According to TM, the (11-20) surface of S1 Se1 Tl1 Y1 in P63mc (d_slab = 4.0 Å) (remark: doubtful: it includes the strain energy of another functional's geometry) has a surface energy of 0.58 J/m². According to r2SCAN+SOC, the (0001) surface of Sn2 Ta1 in P6422 (d_slab = 12.3 Å) has a surface energy of 1.25 J/m². At the BLYP level, the (1 0 0) surface of Ca1 Ga2 Mg5 in Immm (d_slab = 10.1 Å) (remark: doubtful: it includes the strain energy of another functional's geometry) shows a surface energy of 0.60 J/m². According to PBEsol, the (1 0 0) surface of Ag2 Be1 S4 Sn1 in I-4 (d_slab = 8.4 Å) has a surface energy of 0.75 J/m². At the r2SCAN+rVV10 level, the (0 1 0) surface of Co2 S2 Sc7 in Imm2 (d_slab = 20.3 Å) shows a surface energy of 2.15 J/m². According to r²SCAN, the (1 0 0) surface of Mo1 N4 Ti4 in I4/m (d_slab = 9.9 Å) has a surface energy of 2.43 J/m². At the PBEsol level, the (10-11) surface of Ba1 Sb2 Zn2 in P-3m1 (d_slab = 10.5 Å) shows a surface energy of 0.32 J/m². According to r2SCAN+D3(BJ)-ATM, the (0 1 0) surface of B4 Mo2 Zr1 in Immm (d_slab = 8.2 Å) has a surface energy of 3.82 J/m².